[r²SCAN] Y2InGaS6 in P-6m2, at 4.5 GPa: cell parameter a = 4.157 Å, c-axis lattice parameter = 15.06 Å, ρ = 4.086 g cm⁻³, mean nearest-neighbour (NN) spacing = 2.486 Å, smallest first-neighbour distance of sulfur = 2.350 Å, first-shell S bond distance (max.) = 2.740 Å
[MACE-MPA-0 (machine-learned potential)] TaNbCo6 in P4/mmm: volume per atom = 12 Å³/atom
[LAK] AlBAs2 in I2_12_12_1, -3% uniaxial deformation along [001]: calculated direct band gap = 1.211 eV
[PET-MAD-S 1.6 (machine-learned potential)] Ga4Te3S in Cmmm: volume per atom = 27 Å³/atom
[PBE] hexagonal diamond Si in P63/mmc, +1.2% uniaxial strain along [1-100]: frequency of the lowest Γ-point optical mode (negative values denote imaginary frequencies) = 101.5 cm^-1
[r²SCAN] face-centered cubic palladium: bulk modulus = 188 GPa [measured: bulk modulus = 187 GPa (fcc)]
[r²SCAN] NiAl in R-3m, +4.5% biaxial strain in the (0001) plane: mean density of states in a window of roughly ±0.2 eV centred on EF = 0.363 states/eV per atom, average electron speed at the Fermi level = 7.063 10⁵ m/s
[PBEsol] MgGeNSb in P3m1: volume per atom = 20 Å³/atom
[PBE] wurtzite carborundum, at a pressure of 10 GPa: relative change in volume ΔV/V0 = -4.221 %
[PBEsol] SbTe3 in R3m, at a pressure of 4 GPa: mean density of states in a window of roughly ±0.2 eV centred on EF = 0.612 states/eV per atom, average electron speed at the Fermi level = 8.261 10⁵ m/s
[SevenNet-l3i5 (machine-learned potential)] In2GaAs3 in Imm2, (001)-plane biaxial strain: +2%: volume per atom = 28 Å³/atom
[RPBE] anhydrous calcium sulfate in F-43m (remark: doubtful): mh* (harmonic average over directions) = 4.101 m_e
[PBE+D3] thallium monoselenide in P6_3/mmc, (0001)-plane biaxial strain: +1%: mean density of states in a window of roughly ±0.2 eV centred on EF = 0.538 states/eV per atom, average electron speed at the Fermi level = 5.446 10⁵ m/s
[MACE-MPA-0 (machine-learned potential)] H2TaNbO6 in R3: heat of formation = -2.1 eV/atom
[TPSS] InGaAl4N6 in Cm, (010)-plane biaxial strain: -3%: calculated direct band gap = 2.388 eV
[PBE+D3(BJ)] TiPtS2Se2 in P2/m, on the lattice of SnPtS2Se2: frequency of the lowest Γ-point optical mode (negative values denote imaginary frequencies) = -112.2 cm^-1
[PBEsol+D3(BJ)] B2NP in P3m1, at a pressure of 6 GPa: mean density of states in a window of roughly ±0.4 eV centred on EF = 0.236 states/eV per atom
[PBE] Ta2NbP3 in P-6: mean density of states in a window of roughly ±0.2 eV centred on EF = 0.393 states/eV per atom
[SCAN] CSi3 in Pmma: mean density of states in a window of roughly ±0.2 eV centred on EF = 0.069 states/eV per atom
[PBEsol] Al6PAs2Sb3 in Pm: calculated Eg = 0.5 eV
[PBE+U] K3VF7 in P4/mbm: net magnetization = 0.1 Bohr magnetons per atom
[PBEsol] L12-ordered Au3Cu, -1% uniaxial deformation along [001]: average electron speed at the Fermi level = 8.251 10⁵ m/s, E_strained − E_unstrained = 0.254 meV per atom, axial stress under uniaxial loading (tensile positive) = -0.597 GPa
[rev-vdW-DF2] NbSnSe2Te2 in P2/m: heat of formation = -0.4 eV/atom
[r²SCAN] Hg2Cd2S3Se in P3m1, (11-20)-plane biaxial strain: -1%: cell parameter a = 4.206 Å, c-axis lattice parameter = 13.65 Å, ρ = 6.291 g cm⁻³, mean nearest-neighbour (NN) spacing = 2.566 Å, smallest first-neighbour distance of sulfur = 2.550 Å, first-shell S bond distance (max.) = 2.576 Å
[SevenNet-0 (machine-learned potential)] MnMoCN in P-6m2, +1.12% shear deformation between [0001] and [1-100]: E_strained − E_unstrained = -2.546 meV per atom, τ_shear = 0.431 GPa
[PBE] rock salt tantalum(IV) carbide in Fm-3m, +2% uniaxial deformation along [111]: calculated Eg = 0.0 eV
[PBEsol] scandium orthotantalate in P-4m2 (remark: doubtful): CBM effective mass = 0.65 m_e
[GFN1-xTB (tight binding)] Ga5AlPAs5 in P3m1: modulus of rigidity (Hill average) = 28.71 GPa, isotropic Young's modulus in the Voigt–Reuss–Hill (VRH) scheme = 72.87 GPa, stiffness matrix element C11 = 97.00 GPa, stiffness matrix element C12 = 36.69 GPa, stiffness matrix element C13 = 22.43 GPa, stiffness matrix element C33 = 116.6 GPa
[WC] Cu3Se2 in P4mm: mean density of states in a window of roughly ±0.2 eV centred on EF = 0.496 states/eV per atom
[PET-OMAD-S (machine-learned potential)] ZrTi3Si3Ge in Pm: frequency of the lowest Γ-point optical mode (negative values denote imaginary frequencies) = 139.5 cm^-1
[r²SCAN] Fe2Co4InSi in R-3m: calculated Eg = 0.0 eV
[rev-vdW-DF2] CaZnBr4 in P2/m: CBM effective mass = 0.36 m_e